First-principles data

formula; system; functional; remark; segregation energy from substitutional solution in bulk molybdenum (negative when the solute is bound) [eV]
Au at the bcc Mo Σ11 (332)[1-10] symmetric tilt boundary; replacing Mo at the most compressed boundary site, coverage of one solute atom per 0.93 nm²; r²SCAN; this method missed its lab check; 0.25
As at the coincidence interface of Mo(001) with TiN(001); substituting for Mo 1.6 Å from the interface plane, one solute atom per 0.79 nm², matched at 8:9 surface cells, rotated by 45°, TiN strained by -0.7% and -0.7%; r²SCAN; "not checked against measurements; an idealized interface, with no sites tried inside the TiN"; -1.81